First-principles data

Ru(C2H5)Cl(CO)3 on the Al-terminated (100) surface of RuAl / rev-vdW-DF2 (remark: some starts fell apart, so it may be short-lived) / Ru-Cl bond length within the adsorbate: 2.56 Å